DFT results

1. Al3InBSb5 (space group R3m, No. 160): TASK computed band-gap energy 0.0 eV
2. La5YAu4Hg2 (space group I4mm): HSEsol DOS near E_F (about ±0.4 eV) 0.686 states/eV per atom
3. Nb-Pd compound Nb2Pd (space group I4/mcm, No. 140), under biaxial strain of -1.6% in the (001) plane: r²SCAN lowest optical phonon frequency at Γ (imaginary shown as negative) 78.75 cm⁻¹
4. Na2AlGaS4 (space group I-4): PBEsol electron effective mass 0.29 m0
5. Ca4TeSeF4 (space group Cmmm, No. 65), under biaxial strain of +3% in the (001) plane: PET-OMAD-S (machine-learned potential) elastic strain energy 8.168 meV/atom, ⟨σ_∥⟩ (tension positive) 2.317 GPa
6. Ca3Se2Te (space group P-3m1, No. 164): DD-RSH-CAM computed band-gap energy 2.7 eV
7. Ru-Ni compound Ru3Ni (space group P-6m2, No. 187): TM DOS near E_F (about ±0.2 eV) 0.956 states/eV per atom, ⟨v_F⟩ 4.051 10⁵ m/s
8. strontium nickel zinc nitride (Sr2NiZnN) (space group P4/mmm, No. 123): rev-vdW-DF2 DOS near E_F (about ±0.2 eV) 0.709 states/eV per atom
9. Hf-Pb compound HfPb2 (space group Cmcm, No. 63): TM volume 24 Å3/atom
10. Nd-Rh-Pt compound NdRh2Pt3 (space group Cmmm, No. 65): r²SCAN (remark: doubtful) DOS near E_F (about ±0.4 eV) 1.189 states/eV per atom
11. sodium lithium tin oxide (Na2Li2SnO4) (space group C2/m, No. 12): PBEsol volume 12 Å3/atom
12. indium bismuth chloride (InBiCl6) (space group P312, No. 149): rVV10 lowest optical phonon frequency at Γ (imaginary shown as negative) 29.76 cm⁻¹
13. La2Zn3Al (space group Cm): PET-OMAD-S (machine-learned potential) (remark: without LO-TO splitting) top zone-centre optical mode 262 cm⁻¹
14. Ba3SrCa4Sb4 (space group Amm2): PET-OMat-S (machine-learned potential) heat of formation -0.9 eV per atom
15. In4BAs3Sb2 (space group R3m, No. 160): BLYP DOS near E_F (about ±0.2 eV) 0.080 states/eV per atom
16. Zr-Co-Pd compound Zr4CoPd (space group P4/mmm, No. 123), lattice fixed to that of Ti4CoPd: PBEsol DOS near E_F (about ±0.2 eV) 0.782 states/eV per atom